Formula	Case	Method	Remark	Principal ²⁷Al hyperfine value (smallest in size) [MHz]	Principal ²⁷Al hyperfine value (middle in size) [MHz]	Principal ²⁷Al hyperfine value (largest in size) [MHz]
theta-Al2O3	H at an interstitial site (H(i)), charge 0, spin 1/2, about Cs symmetry, nucleus: Al with 6 O at 1.85 to 2.01 Å, 4.01 Å from the atom with the most spin, mean of 2 alike	HSE06	this charge is never the stable one; the isotropic part lacks core polarization	15.2	15.3	19.2
AlN	N interstitial (N(i)), charge +1, spin 1, about Cs symmetry, nucleus: Al with 4 N at 1.90 to 1.91 Å, 2.77 Å from the atom with the most spin	HSE06	the isotropic part lacks core polarization	-1.20	-2.81	-2.86